Calculated properties

We ran CCSD(T)//ωB97X-D3(BJ) on the gas-phase oxidative addition RhCp + H2O → RhHCp(OH) (remark: the same calculation in ωB97M-V missed its lab check on activation energies; its basis overbinds saddles with such heavy atoms, so the barrier is probably too low) and found that its activation enthalpy ΔH‡ at 298 K for the singlet pathway from isolated reactants is 6.7 kJ/mol. When the gas-phase reaction TiCl3(OMe) → TiHCl3 + HCHO is calculated with PBE0-D3(BJ) (remark: not checked against measurements; the saddle lies below the separated products), the one-step activation enthalpy at 298 K is 270.9 kJ/mol and the entropy of activation at 298 K and 1 bar (one step) is 1 J/(mol K). We ran ωB97M(2)//PBE0-D3(BJ) on the gas-phase reaction SbI3 + HF → SbFI2 + HI (remark: not checked against measurements; the barrier from the reactants' complex may be much higher) and found that its enthalpy of activation at 298 K (one step, relative to separated reactants) is 73.9 kJ/mol. We ran CCSD(T)//ωB97X-D3(BJ) on the gas-phase reaction HN(CH3)2 + cyclo[OSiH2OSiH2] → CH3N(CH3)SiH2OSiH2OH (second reactant: a molecular model of a siloxane ring of two Si; surface modeled: silica) (remark: not checked against measurements) and found that its activation enthalpy ΔH‡ at 298 K for the singlet pathway from isolated reactants is 3.7 kJ/mol. When the gas-phase abstraction Ru(dmbd)(CO)3 + CH3 → Ru(CH3C(CH2)C(CH2)CH2)(CO)3 + CH4 (dmbd: 2,3-dimethylbutadiene) is calculated with r²SCAN-D4//ωB97X-D3(BJ) (remark: the same calculation in ωB97M-V missed its lab check on activation energies), the enthalpy of the doublet transition state relative to the separated reactants at 298 K is 26.7 kJ/mol. We ran PBE0-D3(BJ) on the gas-phase reaction Sn(iBu)4 → SnH(iBu)3 + Me2C=CH2 (remark: not checked against measurements) and found that its one-step activation enthalpy at 298 K is 282.2 kJ/mol and its entropy of activation at 298 K and 1 bar (one step) is -6 J/(mol K). We ran ωB97M-V//ωB97X-D3(BJ) on the gas-phase oxidative addition MoCp2 + NH3 → MoH(NH2)Cp2 (remark: this method missed its lab check on activation energies) and found that its activation enthalpy ΔH‡ at 298 K for the singlet pathway from isolated reactants is 74.7 kJ/mol. When SiH4 + HCl → SiH3Cl + H2 (gas-phase protonolysis) is calculated with ωB97M-V//ωB97X-D3(BJ) (remark: this method missed its lab check on activation energies), the activation enthalpy ΔH‡ at 298 K for the singlet pathway from isolated reactants is 155.3 kJ/mol. When the gas-phase reaction Al(CH3CH(CH2)CH3)2(hfac) → Al(CH3CH(CH2)CH3)(hfac)(CH3) + CH3CHCH2 (hfac: hexafluoroacetylacetonate) is calculated with ωB97M-V//PBE0-D3(BJ) (remark: this method missed its lab check on main-group barriers), the ΔH‡(298 K), single step is 226.4 kJ/mol. We ran r²SCAN-D4//ωB97X-D3(BJ) on the gas-phase reaction HfI4 + HOSiH2OSiH2OH → Hf(OSiH2OSiH2OH)I3 + HI (second reactant: a molecular model of a pair of neighbouring silanols; surface modeled: silica) (remark: not checked against measurements; a proton relay through the neighboring OH wasn't searched, and can be far lower; another of the model's groups binds in the highest saddle, which may lie too low) and found that its activation enthalpy ΔH‡ at 298 K for the singlet pathway from isolated reactants is -55.5 kJ/mol. When the gas-phase reaction InH2(vinyl) → InH3 + C2H2 is calculated with CCSD(T)//PBE0-D3(BJ) (remark: not checked against measurements), the one-step activation enthalpy at 298 K is 211.1 kJ/mol. We ran ωB97M(2)//PBE0-D3(BJ) on the gas-phase reaction Ga(NiPr2)3 → GaH(NiPr2)2 + iPrN=CMe2 (remark: not checked against measurements) and found that its one-step activation enthalpy at 298 K is 153.4 kJ/mol.